Within rev-vdW-DF2, the reaction Hf(N(CH3)2)4(NH2)* → Hf(N(CH3)2)3(NH2)* + N(CH3)2* on Hf/N-terminated HfN(100) is found to have a Hf-N bond length in the transition state (breaking bond) of 3.88 Å, a transition-state imaginary-mode wavenumber with immobile slab atoms, sign dropped of 119 cm⁻¹, a transition-state net Bader charge of the adsorbate of -1.17 e and an E_ZPE(TS) − E_ZPE(IS) of -0.08 eV.